{"compound": "MgLa2VO6", "space_group": "#148", "system": "neutral vanadium antisite on the lanthanum site, 30-atom cell, from the pure elements", "method": "DFT-HSE06", "remark": "doubtful: it includes the strain energy of another functional's geometry", "defect formation energy [eV]": 4.15}
{"compound": "WMoSi3C5", "space_group": "#160", "system": "Ge_C defect (next to 1 Mo and 3 Si), 1 in 20", "method": "HLE17", "remark": "doubtful: the average over energy may be far from the value at the Fermi level itself, and can even change the other way", "density of states within about 0.4 eV of the Fermi level [states/eV per atom]": 0.413}
{"compound": "LaYRh4Si4", "space_group": "Cmmm", "system": "Ga substituting for Si (site 1 of 2), 1 in 12", "method": "DFT-HSE06", "density of states within about 0.4 eV of the Fermi level [states/eV per atom]": 0.326}
{"compound": "U2Ni2In", "space_group": "#127", "method": "DFT (LDA)", "density of states within about 0.2 eV of the Fermi level [states/eV per atom]": 2.372, "spin polarisation near the Fermi level [%]": 67.98, "largest spin moment on one atom [μB]": 0.883}